Calculated properties

[r2SCAN meta-GGA] Si-site Sb at the (131) twin boundary in the C54 phase of TiSi2, substituting for Si 0.4 Å from the boundary plane, one solute atom per 0.73 nm², with a the shortest axis and c the longest (remark: not checked against measurements): segregation energy from a substitutional site in bulk TiSi2 (negative if bound) = 0.08 eV